Sr-W co-doped Pbcn HfO2 (3.12 cat.% Sr, 3.12 cat.% W), zero external stress, random alloy modelled by one Hf30SrWO64 SQS by r²SCAN+rVV10 → effective coordination number of strontium 6.3, mean bond length around Sr 2.412 Å, effective coordination number of hafnium 5.8, mean bond length around Hf 2.081 Å, effective coordination number of tungsten 5.6, mean bond length around W 1.912 Å